Computed values

formula  case  theory  remark  reaction energy for uptake of the ligand [eV]
α-AlF3(01-12) with one added AlF3 unit  reaction AlH2* + F* + H2(g) → AlH3* + HF(g) at the added Al atom (originally bonded to 5 F), 1.92 nm² cell  ωB97M-V//r2SCAN+rVV10  not checked against measurements; a state may be metastable  2.30